Calculated properties

Ba2Au5Ga, (100) film, about 10 Å thick (on the ordered crystal's own axes) | HSE06 | calculated bandgap energy 0.00 eV
Ag4SnSe5 (I4/m), neutral Ag-on-Sn antisite, 40-atom cell | LDA | electronic DOS in a window of about ±0.4 eV centered on the Fermi energy 0.456 states/eV per atom
orthorhombic ordered In0.5Al0.5N (Pna2_1), (100) facet, 8.6 Å film | PBEsol | CBM depth below vacuum 4.34 eV
tetragonal MgZr4Cu (P4/mmm), neutral Zr-on-Cu antisite (ZrCu), 24-atom cell | r2SCAN-L | electronic DOS in a window of about ±0.4 eV centered on the Fermi energy 1.028 states/eV per atom
hexagonal W2MoN3 (P-6m2), neutral N self-interstitial (N_i), 24-atom cell, from the pure elements | r2SCAN (remark: doubtful: it includes the strain energy of another functional's geometry) | defect formation enthalpy ΔH_f 3.09 eV
AgZn2BO4 (I-42m), (100) surface, 4.7 Å film | LDA (remark: doubtful: it includes the strain energy of another functional's geometry) | surface formation energy 1.74 J m⁻²
hexagonal Mn3Ge (P6_3/mmc), In atom occupying a Ge lattice site (InGe), 25% In | PBEsol | unit cell dimension a 5.153 angstrom | cell length c 4.132 angstrom | ⟨d_NN⟩ (dopant site, 12-fold coordination) 2.619 angstrom | ΔV/V (per-atom volumes) 3.364 %
monoclinic Mg4CuGa (C2/c), (001) facet, 7.2 Å film | HSE06 (remark: doubtful: it includes the strain energy of another functional's geometry) | surface formation energy 0.88 J m⁻²
tetragonal Mg5Pt3 (I4/mcm) | PBEsol | cell volume per atom 17.3 A^3/atom
orthorhombic Hf2TaNbGe2 (Immm), (100) facet, 7.6 Å film | v2-sregTM | vacuum work function 4.20 eV
monoclinic Mg3Zn4Cd2Se9 (Cm) | HSE06@PBE | calculated bandgap energy 2.27 eV
La2ZnAg7 (Amm2) | SOGGA | cell volume per atom 21.2 A^3/atom